First-principles data

Crystal; System; Theory; Remark; Result
clean (10-10) surface of GaN; C atom (bonded to H, 2 C and Pt) of intact adsorbed Pt(MeCp)Me3, adsorbed at an areal density of 1.01/nm²; r2SCAN ΔSCF on r2SCAN+rVV10 geometries; "its lab check passed, but had no case like this; partly dissociated, with a bond stretched by over 18%; at best metastable, as a reacted form is lower"; C 1s binding energy (referenced to the vacuum level of the adsorbate-free surface, calibrated to one measured line) 289.10 eV
bare Rh(111) following bromine adsorption, 8.0 × 10¹⁴ cm⁻² Br added; A = 0.75 nm² per surface cell; r2SCAN+rVV10; r2SCAN+rVV10's magnetism here may be an artefact; "mean net atomic charge (Bader) before modification, surface Rh that gains 1 added Br neighbors -0.05 e; post-modification mean Bader charge of surface Rh bound to 1 added Br 0.11 e; initial mean bond distance to back-bonded Rh neighbours, intact bonds, for surface Rh that takes up 1 added Br 2.668 Å; avg. Rh-Rh back bond length, modified surface, intact bonds, surface Rh with 1 added Br 2.668 Å"
SiMe3(NHSiMe3) adsorbed on fluorinated anatase TiO2(101), with 5.2 terminal F and 5.2 bridging F per nm²; non-dissociative adsorption, θ = 0.86 nm⁻²; r2SCAN+rVV10; the gap nearly closes, so it's sensitive to the cell and method; "d_min(H···F) for N-H···F hydrogen bonds donated by the adsorbate 2.02 Å; maximum change in Si–N bond length upon adsorption 0.013 Å"
bilayer of a-Al2O3 on top of a-In3GaZn2O8; "O atom (bonded to 2 Al at 1.82 to 1.91 Å, 1 In at 2.16 Å and 1 Zn at 2.18 Å; 2.5 Å from the defect's centre; 0.6 Å into the amorphous Al2O3 from the interface) at an O vacancy (charge +2; 0.4 Å into the amorphous Al2O3 from the interface) in a stack"; r2SCAN ΔSCF on HSE06 geometries; "atoms' shifts narrowly missed their lab check; one small model of the interface; includes a wider rearrangement of the stack"; oxygen 1s binding energy minus its average over the interior of the amorphous Al2O3 lacking the defect 0.45 eV